Calculated properties

CaGe(BO<sub>3</sub>)<sub>2</sub> (R-3) by HSE06 under pressure (with r2SCAN's cells and pressures) => least direct HSE06 gap's slope with the logarithm of the volume -8.42 eV
Sc<sub>2</sub>OSe<sub>2</sub> (Pnma) by r2SCAN meta-GGA => shear modulus 35 GPa, Young's modulus 93 GPa
Ta<sub>2</sub>Ni<sub>3</sub>Ga (P6<sub>3</sub>/mmc) by r2SCAN meta-GGA => largest atomic moment 0.46 μB, magnetisation 0.37 T, size of the spin polarisation at Fermi level 57 %, lead of parallel spins over the best other order 11 meV per magnetic atom
LiMn(CO3)2 (P-1) by HSE06 hybrid DFT => formation energy -1.69 eV/atom